According to r²SCAN-L, Na2Si4O9 [P21/c] (element: Si) has an average ²⁹Si chemical shielding σ_iso of 409 ppm and a range of ²⁹Si NMR shieldings across sites of 7 ppm.